First-principles data

r2SCAN+rVV10 run on cubic LiBa2Sb (Fm-3m) finished: heat of formation = -0.7 eV per atom
DFT (r2SCAN) run on monoclinic RbMoBr4 (C2/c) finished: heat of formation = -1.2 eV per atom
DFT (r2SCAN) run on perovskite gadolinium orthochromite finished: heat of formation = -3.2 eV per atom
DFT (r2SCAN) run on rhombohedral Pb4MnTe5 (R-3m) finished: heat of formation = -0.5 eV per atom